At the GGA-PBEsol level, ordered Zr0.5Ti0.5H in Pm ((001) plane strained biaxially by +1.5%, remaining dimensions unchanged) shows a mean density of states in a window of roughly ±0.4 eV centred on E_F of 0.659 states/eV per atom.